Simulation summary

Q: What does MN15-L give for Ru_Cu in chalcopyrite-type CuN2P (doped with 25% ruthenium)?
A: The total magnetization of the cell is 1 μ_B and the max. atomic spin moment ms is 0.862 μ_B.

Task: estimate the r2SCAN+rVV10 result for P substituting for Te (site 1 of 3) in Ta2Mo2Se5Te3 (space group P3m1) (1 in 9).
Answer: substitutional energy 0.47 eV

Q: What does PBEsol give for As6Ca3Hf2Y (space group C2/m, #12) (remark: without LO-TO splitting)?
A: The ω_max(Γ) is 243 cm-1.

Task: estimate the HSE06 result for the (100) face of BrMgSbSe2 (space group C2/m, #12) (13.0 Å slab).
Answer: γ_surf 0.16 J/m^2

Task: estimate the HSE06 result for Lu_La in orthorhombic perovskite LaO3Y (doped with 25% lutetium).
Answer: length of lattice vector a 6.002 Å, unit-cell edge length b 8.475 Å, unit cell dimension c 5.845 Å, average distance from the impurity site to the 6 nearest atoms 2.316 Å and relative change in mean atomic volume -2.078 %

Q: What does r2SCAN give for neutral H_i in GaHfPdRu (space group I-4m2, #119) (32-atom host supercell)?
A: The maximum displacement of a host atom from its unrelaxed position is 0.110 Å.

Task: estimate the AM05 result for neutral H_i in As3Be4Na (space group P4/mmm, #123) (64-atom cell, μi = μi(pure element)) (remark: doubtful: it includes the strain energy of another functional's geometry).
Answer: defect formation energy 2.09 eV

Q: What does PBEsol give for neutral v_Rh in half-Heusler AsHfRh (24-atom cell, μi = μi(pure element))?
A: The defect formation energy is 2.40 eV.

Task: estimate the r2SCAN result for the (001) surface of Sc2TiMnSi2 (space group P-4m2) (7.0 Å film) (remark: doubtful).
Answer: magnetic moment 0.19 μB per atom

Task: estimate the HISS+SOC result for Nb2Si2W (space group P4/mbm, #127).
Answer: mean density of states in a window of roughly ±0.2 eV centred on EF 0.397 states/eV per atom

Task: estimate the WC result for neutral Cu_Al (8-fold site) in Al4Co3Cu (space group P4/mmm, #123) (32-atom cell, μi = μi(pure element)) (remark: doubtful: it includes the strain energy of another functional's geometry).
Answer: defect formation energy 1.64 eV

Task: estimate the PET-MAD-S 1.6 (machine-learned potential) result for ScAuIn (space group P63/mmc).
Answer: average volume per atom 20.1 Å³/atom

Q: What does rVV10 give for N substituting for Se (site 3 of 4) in 6R-TaSe2 (space group R3m) (1 in 16)?
A: The mean density of states in a window of roughly ±0.4 eV centred on EF is 0.557 states/eV per atom.

Q: What does r2SCAN give for La2Co4SiGeN2 (space group Amm2)?
A: The compression modulus is 147 GPa.

Q: What does r2SCAN give for Zr_Hf in HfN6Nb3V2 (space group P3m1, #156) (substituted fraction x = 1/4) (remark: doubtful)?
A: The substitutional energy is -0.01 eV.

Task: estimate the HSE06 result for As4Cd2Ge (space group Pnma, #62).
Answer: calculated maximum gap around the Fermi energy 0.664 eV and calculated energy of the lowest unoccupied state relative to the highest occupied state 0.664 eV